Formula; Symmetry; Theory; Minimum matching area on Ni(001) within 2% lattice mismatch [Å²]; Misfit strain for the best simple lattice match to Ni(001) [%]
NaMn2GaO4; Pc; r²SCAN; 115; 15.6